Computed values

ωB97X-D3(BJ) predicts that the gas-phase oxidative-addition pathway from Co(CO)3 + Cl2 to CoCl2(CO)3 (remark: the path may end in a higher isomer of the product) has a length of the broken Cl–Cl bond at the product geometry of 4.36 angstrom, a Mayer bond order of the broken Cl–Cl bond in the product of 0.03, a r(Co–Cl) for the bond formed in the product of 2.21 angstrom, a Mayer bond order (MBO) of the newly formed Co–Cl bond in the product of 0.93 and a q_Hirshfeld(Co) in the product of 0.09 e.